Within a dielectric-dependent hybrid+SOC, the KNbO3–SrxCa1−xHfO3 (x = 0.5) heterointerface, pseudomorphic on CaZrO3(001) (remark: this method failed a lab check: barrier for electrons) is found to have a CBO (Sr0.5Ca0.5HfO3 − KNbO3) of 3.10 eV.